{"compound": "In₂Te₂S", "space_group": "#12", "system": "conduction electrons", "method": "HSE06 + spin-orbit coupling", "thermoelectric power (TEP) at room temperature with doping of 1e+18 per cubic centimetre [μV K⁻¹]": -442, "thermoelectric power (TEP) at room temperature with doping of 1e+19 per cubic centimetre [μV K⁻¹]": -251, "thermoelectric power (TEP) at room temperature with doping of 1e+20 per cubic centimetre [μV K⁻¹]": -107, "thermoelectric power (TEP) at room temperature with doping of 1e+21 per cubic centimetre [μV K⁻¹]": -41}
{"compound": "Ca₃Li₄Si₂N₆", "space_group": "#12", "system": "conduction electrons", "method": "HSE06 + spin-orbit coupling", "thermoelectric power (TEP) at room temperature with doping of 1e+18 per cubic centimetre [μV K⁻¹]": -492, "thermoelectric power (TEP) at room temperature with doping of 1e+19 per cubic centimetre [μV K⁻¹]": -296, "thermoelectric power (TEP) at room temperature with doping of 1e+20 per cubic centimetre [μV K⁻¹]": -120, "thermoelectric power (TEP) at room temperature with doping of 1e+21 per cubic centimetre [μV K⁻¹]": -27}
{"compound": "wurtz-kesterite ZnCu₂SiS₄", "system": "conduction electrons", "method": "r2SCAN + spin-orbit coupling", "thermoelectric power (TEP) at room temperature with doping of 1e+18 per cubic centimetre [μV K⁻¹]": -314, "thermoelectric power (TEP) at room temperature with doping of 1e+19 per cubic centimetre [μV K⁻¹]": -140, "thermoelectric power (TEP) at room temperature with doping of 1e+20 per cubic centimetre [μV K⁻¹]": -94, "thermoelectric power (TEP) at room temperature with doping of 1e+21 per cubic centimetre [μV K⁻¹]": -47}
{"compound": "PdSr₄O₆", "space_group": "#167", "system": "conduction electrons", "method": "r2SCAN + spin-orbit coupling", "thermoelectric power (TEP) at room temperature with doping of 1e+18 per cubic centimetre [μV K⁻¹]": -737, "thermoelectric power (TEP) at room temperature with doping of 1e+19 per cubic centimetre [μV K⁻¹]": -538, "thermoelectric power (TEP) at room temperature with doping of 1e+20 per cubic centimetre [μV K⁻¹]": -342, "thermoelectric power (TEP) at room temperature with doping of 1e+21 per cubic centimetre [μV K⁻¹]": -158}